Tl4WO5 (I4) by DFT (PBEsol) => atomic volume 17.7 A^3/atom
ordered In0.2Sc0.8N (R-3m) by DFT (PBEsol) => atomic volume 11.5 A^3/atom
Ca3Ta2O3Se4 (P63) by HSE12s => computed energy band gap 0.00 eV
Ga3Al5PAs7 (Pm) by HLE17 => electron band mass 0.13 mₑ
C6H5AsO3 (P21/m), 1 GPa by HSE06+D3 => atomic volume 10.4 A^3/atom
Sc2MnCdC (P4/mmm), at the lattice parameters of Sc2MnAuC by SOGGA => maximum spin magnetic moment on a single atom 0.002 μB
HfSiC2 (Pmc21) by DFT-LDA => computed lowest direct band-gap energy E_dir 0.300 eV
Ti4Ni4GeSi3 (Pm), ε_[100] = +0.5%, uniaxial by PET-OMat-S (machine-learned potential) => atomic volume 13.4 A^3/atom
MoCo2Ti (P4/mmm), at 10 GPa by r2SCAN-L => density of states within about 0.2 eV of the Fermi energy 1.159 states/eV per atom, Fermi velocity averaged over the Fermi surface 3.483 10⁵ m/s
Ag5Sn2 (P4/mmm) by r2SCAN meta-GGA (remark: doubtful: it relaxed to a cell whose proportions differ from the given one's by over 8%) => atomic volume 20.5 A^3/atom
HfMoSn2S8 (C2/m) by PET-OMAD-S (machine-learned potential) => compression modulus 33 GPa
ScZn2SbO6 (R3) by HSE06 hybrid DFT => computed lowest direct band-gap energy E_dir 4.402 eV